Calculated properties

When the reaction O-H* + Sn(iPr)(NMe2)3 → O-Sn(iPr)(NMe2)2* + HNMe2 (first ligand exchange) on α-cristobalite SiO2(101) with 4.9 single silanols per nm² (1.63 nm² cell) is calculated with rev-vdW-DF2//r2SCAN+rVV10 (remark: not checked against measurements), the adsorption energy prior to reaction (negative values indicate binding) is -1.33 eV and the reaction energy ΔE at the best site sampled, with reactants and products at infinite separation is -1.55 eV. When the etch step F2(g) → F (on a further Si) + F (on the site's own Si), with the surface's Si-Si (the named bond) and Si-Si parted, and Si-H formed (the first reaction of F2 near the Si-Si back bond of (*Si)2SiF2; once the site has reacted with 1 HF) on Si(111), with one H on each top Si atom (1.15 nm² cell) is calculated with r2SCAN+rVV10 (remark: not checked against measurements), the pre-reaction adsorption energy, negative for a bound state is -0.11 eV and the E(product) − E(separated reactants) is -6.14 eV.